Simulation summary

1. polar Pca2₁ phase of HfO2 with 6.25 cat.% Ce, (001) film at -3% biaxial strain, one quasi-random Hf30Ce2O64 cell, uniform polarization reversal with the polar and spacer layers swapping roles: DFT (LDA) (remark: the same calculation in r2SCAN+rVV10 missed its lab check; real films switch at far lower fields) intrinsic E_c from the steepest slope of the path (forward) 16.3 MV/cm, intrinsic coercive field from max. dE/dP along the path, backward switching 16.4 MV/cm